formula  symmetry  functional  lattice parameter a [Å]  c-axis length [Å]  D_calc [g/cm³]  average distance from each atom to its closest neighbor [Å]
Li3SbO4  I4/mmm  r²SCAN  4.120  8.545  4.729  2.004